Computed values

1. BaPdPtGa3 [Cmcm]: DFT (r2SCAN) spectral reflectance R(λ) at 450 nm 55 %, spectral reflectance R(λ) at 550 nm 56 %, spectral reflectance R(λ) at 633 nm 51 %, spectral reflectance R(λ) at 650 nm 51 %
2. Ni2RuRh2 [P-3m1]: DFT (r2SCAN) spectral reflectance R(λ) at 450 nm 75 %, spectral reflectance R(λ) at 550 nm 78 %, spectral reflectance R(λ) at 633 nm 79 %, spectral reflectance R(λ) at 650 nm 80 %
3. W [Im-3m]: DFT (r2SCAN) spectral reflectance R(λ) at 450 nm 52 %, spectral reflectance R(λ) at 550 nm 56 %, spectral reflectance R(λ) at 633 nm 54 %, spectral reflectance R(λ) at 650 nm 54 %
4. Ti6Ru5Ga [Immm]: DFT (r2SCAN) spectral reflectance R(λ) at 450 nm 57 %, spectral reflectance R(λ) at 550 nm 56 %, spectral reflectance R(λ) at 633 nm 55 %, spectral reflectance R(λ) at 650 nm 55 %
5. Sn5PTe4 [Imm2]: r2SCAN+rVV10 spectral reflectance R(λ) at 450 nm 64 %, spectral reflectance R(λ) at 550 nm 69 %, spectral reflectance R(λ) at 633 nm 70 %, spectral reflectance R(λ) at 650 nm 70 %
6. Hf3Ni2Zn9 [Immm]: DFT (r2SCAN) spectral reflectance R(λ) at 450 nm 47 %, spectral reflectance R(λ) at 550 nm 49 %, spectral reflectance R(λ) at 633 nm 57 %, spectral reflectance R(λ) at 650 nm 57 %
7. Sr2Ni3PtGe4 [P-4m2]: DFT (r2SCAN) spectral reflectance R(λ) at 450 nm 42 %, spectral reflectance R(λ) at 550 nm 50 %, spectral reflectance R(λ) at 633 nm 60 %, spectral reflectance R(λ) at 650 nm 61 %
8. ZrRh2 [Pnma]: DFT (r2SCAN) spectral reflectance R(λ) at 450 nm 52 %, spectral reflectance R(λ) at 550 nm 53 %, spectral reflectance R(λ) at 633 nm 56 %, spectral reflectance R(λ) at 650 nm 56 %
9. NbPd12Al3 [P4/mmm]: DFT (r2SCAN) spectral reflectance R(λ) at 450 nm 58 %, spectral reflectance R(λ) at 550 nm 64 %, spectral reflectance R(λ) at 633 nm 64 %, spectral reflectance R(λ) at 650 nm 64 %
10. Y5AlSe4 [I4/m]: DFT (r2SCAN) spectral reflectance R(λ) at 450 nm 33 %, spectral reflectance R(λ) at 550 nm 34 %, spectral reflectance R(λ) at 633 nm 38 %, spectral reflectance R(λ) at 650 nm 39 %
11. La3Ag2In7 [R-3m]: DFT (r2SCAN) spectral reflectance R(λ) at 450 nm 59 %, spectral reflectance R(λ) at 550 nm 60 %, spectral reflectance R(λ) at 633 nm 61 %, spectral reflectance R(λ) at 650 nm 61 %
12. LuNi2Be3 [P6/mmm]: DFT (r2SCAN) spectral reflectance R(λ) at 450 nm 47 %, spectral reflectance R(λ) at 550 nm 54 %, spectral reflectance R(λ) at 633 nm 58 %, spectral reflectance R(λ) at 650 nm 60 %
13. BaMg5Ge2 [Immm]: DFT (r2SCAN) spectral reflectance R(λ) at 450 nm 58 %, spectral reflectance R(λ) at 550 nm 55 %, spectral reflectance R(λ) at 633 nm 52 %, spectral reflectance R(λ) at 650 nm 52 %
14. La2YAg6 [P6/mmm]: DFT (r2SCAN) spectral reflectance R(λ) at 450 nm 49 %, spectral reflectance R(λ) at 550 nm 61 %, spectral reflectance R(λ) at 633 nm 70 %, spectral reflectance R(λ) at 650 nm 72 %
15. Tl4CaCdO8 [R3m]: DFT (r2SCAN) spectral reflectance R(λ) at 450 nm 18 %, spectral reflectance R(λ) at 550 nm 19 %, spectral reflectance R(λ) at 633 nm 20 %, spectral reflectance R(λ) at 650 nm 20 %
16. LaNi2As2 [I4/mmm]: DFT (r2SCAN) spectral reflectance R(λ) at 450 nm 46 %, spectral reflectance R(λ) at 550 nm 40 %, spectral reflectance R(λ) at 633 nm 54 %, spectral reflectance R(λ) at 650 nm 56 %
17. Y2Nb2Ge2C [I4/mmm]: DFT (r2SCAN) spectral reflectance R(λ) at 450 nm 42 %, spectral reflectance R(λ) at 550 nm 46 %, spectral reflectance R(λ) at 633 nm 49 %, spectral reflectance R(λ) at 650 nm 50 %
18. MgSn [R-3m]: DFT (r2SCAN) spectral reflectance R(λ) at 450 nm 74 %, spectral reflectance R(λ) at 550 nm 64 %, spectral reflectance R(λ) at 633 nm 66 %, spectral reflectance R(λ) at 650 nm 66 %
19. BaAuBi3 [Pmn21]: r2SCAN+rVV10 spectral reflectance R(λ) at 450 nm 50 %, spectral reflectance R(λ) at 550 nm 55 %, spectral reflectance R(λ) at 633 nm 55 %, spectral reflectance R(λ) at 650 nm 56 %
20. PdPt8Cu2 [C2/m]: DFT (r2SCAN) spectral reflectance R(λ) at 450 nm 69 %, spectral reflectance R(λ) at 550 nm 73 %, spectral reflectance R(λ) at 633 nm 76 %, spectral reflectance R(λ) at 650 nm 76 %
21. Sr4PtAg3 [Pmm2]: DFT (r2SCAN) spectral reflectance R(λ) at 450 nm 50 %, spectral reflectance R(λ) at 550 nm 51 %, spectral reflectance R(λ) at 633 nm 55 %, spectral reflectance R(λ) at 650 nm 55 %
22. Rh4Cu3 [I4/mmm]: DFT (r2SCAN) spectral reflectance R(λ) at 450 nm 69 %, spectral reflectance R(λ) at 550 nm 73 %, spectral reflectance R(λ) at 633 nm 74 %, spectral reflectance R(λ) at 650 nm 74 %
23. BaRuAs [P4/nmm]: r2SCAN+rVV10 spectral reflectance R(λ) at 450 nm 38 %, spectral reflectance R(λ) at 550 nm 32 %, spectral reflectance R(λ) at 633 nm 41 %, spectral reflectance R(λ) at 650 nm 43 %
24. ZrV3C [Pnma]: DFT (r2SCAN) spectral reflectance R(λ) at 450 nm 52 %, spectral reflectance R(λ) at 550 nm 53 %, spectral reflectance R(λ) at 633 nm 54 %, spectral reflectance R(λ) at 650 nm 55 %